Task: estimate the HSE06 on r²SCAN geometries result for an O atom (bonded to 1 In, 1 Ga and 1 Zn; 2.85 Å from the defect) at an O vacancy holding two H (charge +2; as one H on metal and a hydroxyl; the missing O was bonded to 1 In and 3 Zn; nearest metals In at 2.0 Å, Zn at 2.1 Å, Zn at 2.3 Å, Zn at 2.8 Å and Zn at 3.1 Å) in amorphous 3:1:1 indium-gallium-zinc oxide (remark: such values missed their lab check; a learned potential made the glass).
Answer: ¹⁷O quadrupolar coupling constant C_Q 4.35 MHz

Q: What does ωB97M-V/SMD//B3LYP-D4 give for the intermediate in the aqueous cleavage of the Si-H bond of SiH-H on an edge of a ten-atom cage cut from silicon and capped with H, as on a (100) face (a cluster model of silicon) by F⁻ (3 further explicit waters, etchant at 1 mol/L, associative path; at this point: adduct)?
A: The Wiberg index of the scissile Si–H bond to the leaving group is 0.92, the net atomic charge of the silicon centre from intrinsic atomic orbitals is 0.49 e, the leaving H atom charge (IAO) is -0.15 e and the Si–F Wiberg index for the newly created bond is 0.23.

Task: estimate the HSE06-D3(BJ) on r²SCAN+rVV10 geometries result for a bilayer van der Waals heterostructure of PtSe2 on SnS2 with parallel AbC AbC stacking (bottom-up stacking notation, uppercase anions, strained into a commensurate 1×1 cell) (remark: not checked against measurements).
Answer: potential step ΔV (upper minus lower vacuum) -76.9 mV

Task: estimate the rev-vdW-DF2 result for CH2CCH adsorbed on the Ir(211) surface (remark: this method missed its lab check).
Answer: formation energy w.r.t. CH4(g) + H2(g) 1.98 eV